Simulation summary

We ran r2SCAN on cubic perovskite CsYbF3 [Pm-3m] and found that its heat of formation is -3.59 eV/atom.